First-principles data

At the r2SCAN ΔSCF level, a Sr–Hf defect pair (SrLa–HfAl) in rhombohedral perovskite LAO (charge 0, atom: Sr with 12 O at 2.54 to 3.00 Å and 2 Al at 3.18 to 3.24 Å, part of the defect) (remark: such values missed their lab check, which had only other elements) shows a ΔE_B(Sr 3d) relative to Sr_La (q = -1) of 0.22 eV, an initial-state component of the Sr 3d XPS chemical shift, referenced to strontium substituting for lanthanum in the -1 charge state of 0.22 eV and a core-hole screening contribution to the Sr 3d binding-energy shift with respect to substitutional Sr_La with charge -1 of 0.00 eV.

At the r2SCAN ΔSCF level, a Hg substitutional on Ti (HgTi) in tetragonal STO (charge -2, atom: Sr with 12 O at 2.59 to 3.02 Å, 3.3 Å from the defect) (remark: such values missed their lab check, which had only other elements) shows a Sr 3d binding energy shift with respect to the pristine bulk of 0.26 eV, an initial-state contribution to the Sr 3d core-level shift relative to the perfect crystal of 0.28 eV and a final-state contribution to the Sr 3d core-level shift relative to the perfect crystal of -0.02 eV.